DFT results

* a-In–Ga–Zn–O with cation ratio In:Ga:Zn = 2:2:1, In atom (bonded to 6 O; to 5 O without the defect; 3.72 Å from the defect) at interstitial H (charge -1; as H on metal; nearest metals In at 1.7 Å, Ga at 2.5 Å, Ga at 2.6 Å, Ga at 3.3 Å and Ga at 3.3 Å): LAK on r²SCAN geometries (remark: such values missed their lab check, which had only other elements; a learned potential made the glass; the structure isn't a minimum in HSE06; usually not the lowest form at this charge) quadrupole coupling constant C_Q of ¹¹⁵In 115 MHz
* He–Rh pair (neutral atoms, isolated), for the lowest state found, signed by the polarity of the rhodium end: scalar-relativistic r²SCAN dipole moment with the atoms 0.07 Å apart 0.60 D, dipole moment with the atoms 0.1 Å apart 0.67 D, dipole moment with the atoms 0.125 Å apart 0.71 D, dipole moment with the atoms 0.15 Å apart 0.73 D, dipole moment with the atoms 0.2 Å apart 0.74 D, dipole moment with the atoms 0.25 Å apart 0.82 D
* Gd-doped monoclinic HfO2 (P21/c) with Gd on 6.25% of cation sites and charge-compensating vacancies on 1.56% of O sites, in-plane lattice fixed to the polar phase's (001) plane at -1% biaxial strain, most stable orientation of this phase, one Hf30Gd2O63 special quasirandom structure: LDA (remark: not checked against measurements; 4f levels left out) computed bandgap (counting any defect levels) 3.77 eV
* Ti [P63/mmc], silicon diffusing interstitially: r²SCAN (remark: not checked against measurements; activation energies built on it missed their lab check) Em (3D) 0.25 eV
* CH2CH2CH2CH2CH2CH ring adsorbed on the silicon-terminated (10-11) face of hexagonal MoSi2: optB88-vdW//rev-vdW-DF2 (remark: the same calculation in rev-vdW-DF2 missed its lab check) energy of formation from CH4(g) and H2(g) 3.46 eV
* glassy InGaZnO4, Zn atom (neighbours O at 1.92, 2.08 and 2.13 Å; H at 1.63 Å; nearest metal Ga at 3.14 Å; 1.63 Å from the defect) at interstitial H (charge -1; as H on metal; nearest metals Zn at 1.6 Å, Ga at 1.9 Å, Zn at 2.7 Å, Zn at 3.0 Å and Zn at 3.6 Å): r²SCAN (remark: such values missed their lab check; a learned potential made the glass; usually not the lowest form at this charge) ⁶⁷Zn quadrupolar coupling constant C_Q -28.0 MHz, quadrupolar asymmetry 0.37
* Al [Fm-3m], unsupported nanowire of diameter 0.76 nm with its axis along [110], made, 8 atoms/cell, 300 K, I ∥ wire axis: RPBE on rescaled r²SCAN geometries (remark: not checked against measurements) ballistic Landauer conductance 11.5 G₀, ballistic Landauer conductance per cross-sectional area G/A 1.92 ×10¹⁵ S/m², ballistic conductance per unit area normalised by its bulk value 1.33, conductivity normalised by its bulk value at the same constant τ 0.996
* reaction 3 Mo(CO)6(g) + 2 SiHCl3(g) → Mo3Si(s) + SiCl4(g) + 18 CO(g) + 2 HCl(g): ωB97M-V with measured sublimation enthalpies and rev-vdW-DF2's formation energy of the solid (remark: this method missed its lab check) reaction enthalpy at 298 K 6.74 eV
* 3C-SiC, hafnium at the carbon position, charge-neutral defect, Hf relaxed from the lattice site to an interstitial-like position next to a vacancy: HSE06 (partly with r²SCAN force constants) + T-matrix and Boltzmann transport (remark: the same calculation in r2SCAN missed its lab check; may not be converged in the phonon mesh; from a small supercell, whose images affect the defect strongly) κL at 300 K with 1 × 10¹⁷ defects/cm³ 535 W/(m K), κ_lat(300 K) at a defect concentration of 1×10¹⁸ cm⁻³ 497 W/(m K), 300 K lattice thermal conductivity at a defect density of 1E19 cm-3 341 W/(m K), phononic thermal conductivity at 300 K with 1 × 10²⁰ defects per cubic centimeter 125 W/(m K)
* GaN (gallium nitride), molybdenum at the gallium position, N↑ − N↓ equivalent to 0 μB at q = +3 and 1 μB at q = +2: HISS (remark: such barriers missed their lab check, and real ones can be far lower) Marcus barrier height for electron trapping at the defect with charge +3 1.95 eV, classical h⁺ capture barrier (CCD curve crossing, q_initial = +2) 0.02 eV, hole capture barrier from Marcus theory (initial charge state +2) 0.02 eV
* the gas-phase silylation Ir(acac)(CO)2 + SiHCl3 → Ir(SiCl3)(CO)2 + Hacac, Hacac: acetylacetone (enol), acac: acetylacetonate: ωB97M-V//ωB97X-D3(BJ) (remark: not checked against measurements) ΔHTS (298 K, singlet, step 1 of 2, vs. separated reactants) 52.6 kJ/mol
* NEt3 adsorbed on bare β-Mo2N(001), intact molecule, surface coverage 0.69 nm^-2: r²SCAN+rVV10 (remark: this method missed its lab check; the surface is metastable, as it has a lower form) binding energy to the surface (negative if bound) -1.53 eV
* rhombohedral LaAlO3, platinum interstitial: DD-RSH-CAM (remark: a lower state may be missing; a further charge may be stable; this method missed its lab check) lowest stable defect charge state 0.00 e
* alpha-quartz SiO2 [P3221], Pd on Si's site, net spin 1 μB at charge -1 and 0 μB at charge -2, in a metastable form at charge -1: HISS (remark: a lower state was found; such values missed their lab check) FWHM at 0 K of the luminescence from electron capture by a centre of charge -1 0.57 eV, emission linewidth at 0 K for hole capture by the -2 charge state 0.59 eV
* antipolar orthorhombic Pbca ZrO2, epitaxially strained to the (001) plane of the polar phase at +2% biaxial strain, in its own lowest-energy orientation: r²SCAN+rVV10 cell volume per cation 34.35 Å^3, mean in-plane stress (tensile positive) 7.4 GPa
* amorphous Si3N4 with 4.3×10¹⁴ cm⁻² NH2 and 4.3×10¹⁴ cm⁻² NH, reaction N-H* + Hf(NMe2)4 → N-Hf(NMe2)3* + HNMe2 (Hf(NMe2)4 = tetrakis(dimethylamido)hafnium) at a full inhibitor layer of butanoic acid (bound by nPrCOOH + NH2* → C4H7O2* + NH3; 4.3 per nm²), less one molecule per cell,, supercell area of 1.16 nm²: r²SCAN+rVV10 (remark: not checked against measurements; its edge-sharing tetrahedra may be unusually reactive; one patch of a glass that a learned potential made; the slab has a lower form) reaction energy to the adsorbed products, relative to the separated reactants 1.06 eV
* the gas-phase dissociative ionization e⁻ + BH(OtBu) → BH + OtBu⁺ (rearranged) + 2 e⁻: r²SCAN-D4//ωB97X-D3(BJ) (remark: not checked against measurements) Eth (thermochemical, 0 K) 11.41 eV
* gaseous MnF2, name: manganese difluoride: ωB97M-V without VV10//ωB97X-D3(BJ) (remark: not checked against measurements) mean static electronic polarizability ⟨α⟩ 3.69 Å^3
* Ge–Cl bond cleavage in Ge(OH)3-Cl by HF in aqueous solution, associative attack at 1 molar etchant, with 3 more water molecules included explicitly: B3LYP-D4/C-PCM (remark: this method missed its lab check) G(top) − G(bottom) at 25 °C for the two points that set the ωB97M-V barrier 32.3 kJ/mol
* OH-terminated amorphous Ta2O5 (4.7 OH nm⁻²), reaction O-H* + Ru(dmpd)2 → O-Ru(dmpd)* + Hdmpd (Ru(dmpd)2 = bis(2,4-dimethylpentadienyl)ruthenium), supercell area of 1.27 nm²: HSE06-D3(BJ)//r²SCAN+rVV10 (remark: not checked against measurements; one patch of a glass that a learned potential made; the slab has a lower form) reaction energy to the fully separated products, referenced to the separated reactants -0.02 eV
* hydroxylated α-Al2O3(0001) termination with 15.3 μ-OH/nm², B atom (in B2H5; bonded to 4 H and B) of the adsorbed product of the step O-H* + B2H6 → O-B2H5* + H2, θ = 0.73 nm⁻²: r²SCAN+rVV10 (remark: the product may have lower forms) minimum bond distance r_min(B–H) 1.19 Å, longest B-H bond distance 1.28 Å, length of the B–B bond 1.80 Å, height relative to the topmost heavy atom of the surface before adsorption 2.7 Å
* Al adatom on Al-terminated L10 TiAl(001), bulk-terminated, minimum-surface-energy termination: RPBE + transition-state theory with r²SCAN vibrations (remark: the same calculation in r2SCAN missed its lab check on pure metals' adatoms) lg D_defect (D in cm²/s, 300 °C) -9.2, log10 of the surface mass-transport diffusivity δD (cm³/s) at 100 °C, stoichiometric crystal -27.0, log10 of the surface mass-transport diffusivity δD (cm³/s) at 300 °C, stoichiometric crystal -20.8, log10 of the surface mass-transport diffusivity δD (cm³/s) at 400 °C, stoichiometric crystal -19.1
* clean Si(001)-(2×1) surface, gain peak (mostly the symmetric Si-H stretch of SiH3 bonded to Si) in the infrared difference spectrum (after less before, reacting groups only, field normal to the surface, 20 cm-1 line width) of the step SiH4(g) → SiH3* + H* (at the two atoms of one dimer (bare Si and bare Si)), simulation cell of 2.4 nm²: r²SCAN+rVV10 (remark: not checked against measurements; this method's intensities are noisy on Si and Ge, and weak ones by twofold or more; the product may have lower forms) ΔIIR gained per cell (equal-height single line) 14 km/mol
* gaseous CrO3⁺, doublet, cation of: chromium trioxide: ωB97X-D3(BJ) Hirshfeld charge of the chromium atom 1.17 e, least positive Hirshfeld partial charge among the oxygen atoms -0.09 e, most positive Hirshfeld charge on a single O atom 0.00 e, Hirshfeld spin density on Cr -0.36, minimum Hirshfeld spin population on any O atom 0.19, maximum Hirshfeld spin population on a single O atom 0.98